Ni2 O4 Si1 (space group Fd$\bar{3}$m)
functional: r2SCAN+U
shear elastic modulus: 110 GPa
Young's modulus E: 283 GPa
lab value: shear modulus 106 GPa (spinel, single crystal, 298 K)

barium indium bismuth antimonide BaIn$_{2}$BiSb (space group P2/m)
functional: r2SCAN+rVV10
shear elastic modulus: 20 GPa
Young's modulus E: 50 GPa

Tl8BaSnTe6 (space group I4/m)
functional: r2SCAN+rVV10
shear elastic modulus: 15 GPa
Young's modulus E: 38 GPa

La-Hg compound LaHg$_{2}$ (space group P6$_{3}$/mmc)
functional: r²SCAN
shear elastic modulus: 26 GPa
Young's modulus E: 68 GPa

titanium chromium oxide Ti$_{3}$CrO (space group Pm$\bar{3}$m)
functional: r²SCAN
shear elastic modulus: 50 GPa
Young's modulus E: 135 GPa

thallium aluminum selenide TlAlSe$_{2}$ (space group C2/c)
functional: r2SCAN+rVV10
shear elastic modulus: 9 GPa
Young's modulus E: 26 GPa

LiSr2HgSnBi (space group P3m1)
functional: r²SCAN
shear elastic modulus: 26 GPa
Young's modulus E: 62 GPa

Co-Pd-Bi compound Co$_{2}$PdBi$_{2}$ (space group I4/mmm)
functional: r²SCAN
shear elastic modulus: 22 GPa
Young's modulus E: 61 GPa